First-principles data

Q: What does rev-vdW-DF2 give for Al₃Sc(111) (Al/Sc-terminated, 3.4 N(CH₃)₂ per nm² precoverage) with adsorbed AlH₃(N(CH₃)₃) (cell cross-section 1.16 nm^2) (remark: the layer rearranges into a higher form than its reference, and a lower one may exist; an adsorbed state may be short-lived)?
A: The r_max(Al–H), adsorbate-internal bonds is 1.75 Å.